Calculated properties

Crystal & System & Functional & Remark & Result \\
\hline
α-cristobalite SiO2(101) with 4.9 single silanols per nm² & reaction O-H* + SiMe3(NMe2) + MeNH2 → O-SiMe3* + HNMe2 + MeNH2 (first ligand exchange), 1.63 nm² cell & r2SCAN+rVV10 & not checked against measurements & co-adsorption energy of the two molecules in the initial state, with negative values meaning binding -1.81 eV; overall reaction energy, from separated reactants to separated products -0.86 eV; overall reaction energy at the best site found, separated reactants to separated products -1.01 eV; reaction energy from separated reactants to adsorbed products, before desorption -1.51 eV; desorption energy E$_{des}$ of both volatile products 0.64 eV \\
amorphous InGaZnO$_4$ & metal with a share of the trapped electrons at an O vacancy (charge 0) & r2SCAN ΔSCF & not checked against measurements; a learned potential made the glass; some sites may ionize in a larger cell; some sites include a lasting rearrangement of the glass & mean In 3d binding energy of the 8 sites bound to 5 O minus that of all In atoms in the defect-free film -0.39 eV; Zn 2p BE shift vs. the defect-free film's Zn mean (average of 23 Zn sites) 0.00 eV; ΔE$_B$(Zn 2p) relative to the Zn average in the defect-free film (minimum of 23 Zn sites) -0.76 eV; shift in Zn 2p core-electron binding energy (ΔCEBE) from the Zn average of the film without defects, maximum of 23 zinc sites 0.66 eV; 1σ spread of the Zn 2p core-level binding-energy shift over 23 sites where that atom is Zn 0.34 eV; mean Zn 2p binding energy of the 3 sites bound to 2 O minus that of all Zn atoms in the defect-free film 0.27 eV \\